Calculations on Ca6MoO8 (space group Fm-3m) with r2SCAN+U yield a largest site-resolved magnetic moment of 1.12 μB, a Js of 0.00 T and a FM stabilisation energy against the most favourable competing order of -3 meV per magnetic atom.

Calculations on AgTc2Zr3 (space group P4/mmm, no. 123) with r2SCAN+rVV10 yield a bulk modulus B0 of 147 GPa.

Calculations on Sn2GaTa5 (space group I4/mcm, no. 140) with DFT-r2SCAN (remark: −0.89 eV on another face) yield a meta-GGA (r2SCAN) adsorption energy for *H of -1.39 eV.

With DFT-r2SCAN, we obtain for the Cu2Pt3Sr(20-21) surface (space group P6/mmm, no. 191) a work function φ of 4.04 eV.

With DFT-r2SCAN, we obtain for ZnPd2Ti (space group I4/mmm, no. 139) a volume per atom of 14.5 A^3/atom.

With DFT-r2SCAN, we obtain for MnCo2Ga3 (space group P4/mmm) an average vacancy-set energy of 0.35 eV.

Calculations on Ta8BiLu7O32 (space group C2, no. 5) with r2SCANh yield a density ρ of 9.76 g/cm³ and an energy above the convex hull of competing phases of 7 meV/atom.

With r2SCAN+rVV10, we obtain for wurtzite ZnSe (space group P63mc, no. 186) a total magnetic moment per atom of 0.00 μB/atom.

Calculations on Gd4Co3Ga16 (space group P4/mmm) with DFT-r2SCAN yield a largest site-resolved magnetic moment of 7.09 μB, a Js of 0.00 T, an absolute value of the spin polarization at EF of 0.00 % and a FM stabilisation energy against the most favourable competing order of -17 meV per magnetic atom.

Calculations on In2Cs3Cl9 (space group R-3c, no. 167) with DFT-HSE06 yield an E_form of -1.70 eV atom⁻¹.

Calculations on Pb7Ca (space group P4/mmm, no. 123) with DFT-r2SCAN yield an average vacancy-set energy of 0.20 eV.

With RPBE, we obtain for the (0001) surface of CaLa2Cu2Pb2As4 (space group P-3m1) (slab: large) an O adsorption energy (RPBE) of 0.205 eV, a ΔE_ads(OOH) at the RPBE level of 2.97 eV and an O adsorption energy minus OOH adsorption energy (RPBE) of -2.77 eV.

With DFT-PBEsol, we obtain for MgIn7Nb8F48 (space group R-3) (remark: the magnetic order is undecided) a largest site-resolved magnetic moment of 0.08 μB, a Js of 0.01 T and an absolute value of the spin polarization at EF of 97 %.

Calculations on W2ScAgO8 (space group P2/c, no. 13) with DFT-r2SCAN yield a total magnetic moment per atom of 0.00 μB/atom.

Calculations on A15 GaMo3 (space group Pm-3n, no. 223) with DFT-r2SCAN yield a density ρ of 9.85 g/cm³, an energy above the convex hull of competing phases of -120 meV/atom, a cohesive energy per atom of 5.11 eV atom⁻¹ and a density of states at the Fermi level of 0.45 per eV per atom.

With r2SCAN+rVV10, we obtain for the ordered Mg0.25Zn0.75Te(110) surface (space group I-42m, no. 121) (against: ZnTe) an IE (semilocal DFT) of 5.58 eV and an electron affinity χ from a semilocal functional of 3.57 eV.

Calculations on iridium dissolved at low concentration in Nb5Si3 (space group I4/mcm, no. 140) with DFT-r2SCAN yield an Ir solution energy E_sol of -0.97 eV, a solution energy of Ir referenced to its chemical potential at saturation of 0.58 eV and a ΔV_rel(Ir) of 2.8 Å³.

With derived from HSE06, and from the study of doping limits (r2SCAN, against HSE06's band edges), we obtain for MgHg2Te3 (space group Cc) a width of the Fermi-level window between the doping limits of 1.22 eV.

Calculations on the point defect v_Ti× in SnTi2CaO6 (space group Amm2, no. 38) with DFT-r2SCAN yield a total magnetic moment change ΔM upon vacancy formation of 0.00 μB.

With the study of doping limits (r2SCAN, against HSE06's band edges), we obtain for BaTe3 (space group P-421m, no. 113) an n-type doping limit (E_CBM − EF) of 0.335 eV and an E_pin(p-type) − E_VBM of -0.01 eV.

Calculations on Ti2Eu2O7 pyrochlore with DFT-r2SCAN yield a calculated smallest direct gap of 0.44 eV.

With DFT-r2SCAN, we obtain for Al5Co4Si (space group P3m1, no. 156) an E_form of -0.39 eV atom⁻¹.

With a learned potential, on slabs that it relaxed and DFT didn't, we obtain for MoZrP (space group P-62m, no. 189) an area-weighted surface energy of the Wulff shape (MLIP-relaxed slabs, no DFT relaxation) of 2.69 J m-2, a surface area share of the dominant form in the equilibrium morphology (slabs relaxed by ML potential, not DFT) of 45.9 %, a flatness of the equilibrium crystal shape from slabs relaxed with a machine-learning potential rather than DFT of 1.02, a Wulff shape elongation (MLIP-relaxed slabs, no DFT relaxation) of 1 and a Wulff shape sphericity (MLIP-relaxed slabs, no DFT relaxation) of 0.97.

With an optimally tuned hybrid (PBE-based), we obtain for Ca2ZnP2O8 (space group C2/m, no. 12) a tuned short-range exact-exchange mixing parameter of 35.6 % and a spatial spread of the Wannier orbital on which the hybrid functional is tuned of 0.90 Å².